RhF<sub>4</sub>* → RhF<sub>3</sub>* + F* on C-precovered Al/Rh-terminated RhAl(110) (7.9 C/nm²), lateral cell area: 1.01 nm² by harmonic transition-state theory on r2SCAN+rVV10//rev-vdW-DF2 (remark: the same calculation in rev-vdW-DF2 missed its lab check on clean surfaces' barriers; the surface itself rearranges; a bond is so stretched that an adsorbate may be little more than its pieces; the layer rearranges into a lower form than its reference; an adsorbed state may be short-lived; the layer rearranges into a higher form than its reference, and a lower one may exist; the layer has a lower arrangement that the search missed; counts from the reactant's rearranged layer; may include a further rebuilding of the surface; the layer is metastable; no saddle was found on the path; further bonds break past the saddle) -> log10 k<sub>b</sub> (s⁻¹ per site, unit coverages) at 300 °C -4.5
the reaction SiHCl3* → SiHCl2* + Cl* on Si-terminated CoSi2(111) precovered with 5.4 Co per nm², 1.12 nm² cell by harmonic transition-state theory on RPBE//rev-vdW-DF2 (remark: the program warned about an electronic state; DFT didn't follow the whole path) -> log10 k<sub>b</sub> (s⁻¹ per site, unit coverages) at 300 °C -3.1, log10 γ at 300 °C, γ = reaction probability per gas-surface collision -8.3
dissociation of adsorbed H<sub>2</sub>O into adsorbed OH and H on Ir(111) with 1.9 preadsorbed Cp ligands per nm², lateral cell area: 1.61 nm² by harmonic transition-state theory on RPBE//rev-vdW-DF2 (remark: the layer has a lower arrangement that the search missed; counts from the reactant's rearranged layer; the top may be too high, as its layer is in a higher form than the reactant's) -> log10 k<sub>b</sub> (s⁻¹ per site, unit coverages) at 300 °C 8.5, log10 of the reactive sticking coefficient at 300 °C, neglecting site blocking by the layer -9.1
the reaction Rh(Cp)* → Rh(cyclo[CCHCHCHCH])* + H* on Si-terminated MnP-type RhSi(011) (axes b < a < c) precovered with 15.2 Si per nm², 1.58 nm² cell by harmonic transition-state theory on rev-vdW-DF2 (remark: this method missed its lab check on clean surfaces' barriers; the surface itself rearranges; an adsorbed state may be short-lived) -> log10 k<sub>b</sub> (s⁻¹ per site, unit coverages) at 300 °C -3.7
the reaction Co(tmeda)(CH3)Cl* → Co(tmeda)Cl* + CH3* on Co(0001), tmeda: tetramethylethylenediamine by harmonic transition-state theory on optB88-vdW//rev-vdW-DF2 (remark: the same calculation in rev-vdW-DF2 missed its lab check on barriers; a pose with a barely broken bond is lower; only an estimate, as no saddle converged) -> log10 k<sub>b</sub> (s⁻¹ per site, unit coverages) at 300 °C 1.9
CH<sub>3</sub>OH* decomposition to CH<sub>2</sub>OH* and H* on the (0001) face of ruthenium carrying 2.5 acetylacetonate groups per square nanometer, 1.59 nm² cell, acac: acetylacetonate by harmonic transition-state theory on RPBE//rev-vdW-DF2 (remark: the barrier may be too high, as the path starts above the reactants' lowest state) -> log10 k<sub>b</sub> (s⁻¹ per site, unit coverages) at 300 °C 5.9, log10 of the reactive sticking coefficient at 300 °C, neglecting site blocking by the layer -9.9
surface reaction MoO<sub>2</sub>I_ads → MoOI_ads + O_ads on single-crystal Mo(111) by harmonic transition-state theory on RPBE//rev-vdW-DF2 -> log10 k<sub>b</sub> (s⁻¹ per site, unit coverages) at 300 °C 9.4
reaction ScCp2* + AlH3Cl* → ScHCp2* + AlH2Cl* on Al/Sc-terminated Al3Sc(111) by harmonic transition-state theory on rev-vdW-DF2 (remark: this method missed its lab check on barriers; an adsorbate's ring lies on the surface, and has nearly left its metal; only an estimate, as no saddle converged) -> log10 k<sub>b</sub> (s⁻¹ per site, unit coverages) at 300 °C 8.2
reaction RhO(EtCp)* → RhO* + (EtCp)* on Rh(211) by harmonic transition-state theory on r2SCAN+rVV10//rev-vdW-DF2 (remark: the same calculation in rev-vdW-DF2 missed its lab check on barriers; the slab's lower magnetic state isn't used) -> log10 k<sub>b</sub> (s⁻¹ per site, unit coverages) at 300 °C 9.1
the reaction SiH3CH3* → CH3* + SiH3* on Si-terminated tetragonal MoSi2(112) precovered with 16.9 F per nm², 1.24 nm² cell by harmonic transition-state theory on optB88-vdW//rev-vdW-DF2 (remark: the same calculation in rev-vdW-DF2 missed its lab check on clean surfaces' barriers; the surface itself rearranges; the layer rearranges into a higher form than its reference, and a lower one may exist; the layer has a lower arrangement that the search missed; may include a further rebuilding of the surface) -> log10 k<sub>b</sub> (s⁻¹ per site, unit coverages) at 300 °C -9.5
the reaction Si3H8* → SiH3SiH2* + SiH3* on Si-terminated IrSi(011) (axes b < a < c) precovered with 4.4 PF3 per nm², 1.57 nm² cell by harmonic transition-state theory on optB88-vdW//rev-vdW-DF2 (remark: the same calculation in rev-vdW-DF2 missed its lab check on clean surfaces' barriers; the surface itself rearranges; a bond is so stretched that an adsorbate may be little more than its pieces; an adsorbed state may be short-lived; further bonds break past the saddle) -> log10 k<sub>b</sub> (s⁻¹ per site, unit coverages) at 300 °C -5.4
SiH<sub>4</sub>* + F* → SiH<sub>3</sub>* + HF* on Si-terminated NbSi<sub>2</sub>(10-12) with a F precoverage of 16.3 per nm², lateral cell area: 1.53 nm² by harmonic transition-state theory on rev-vdW-DF2 (remark: this method missed its lab check on clean surfaces' barriers; the surface itself rearranges; the layer rearranges into a higher form than its reference, and a lower one may exist; the layer has a lower arrangement that the search missed; may include a further rebuilding of the surface; only an estimate, as no saddle converged) -> log10 k<sub>b</sub> (s⁻¹ per site, unit coverages) at 300 °C 2.0